Calculated properties

At the DFT-PBEsol level, Pt2Cu5Ge (1 0 0) (No. 55) (5.2 Å thin film) (remark: doubtful) shows a density of states within about 0.2 eV of the Fermi energy of 0.394 states/eV per atom.
According to rMS-RPBEl, Cs2PdTe2 (1 0 0) (No. 71) (8.1 Å thin film) (remark: doubtful: it includes the strain energy of another functional's geometry) has a surface energy σ of 0.34 J m⁻².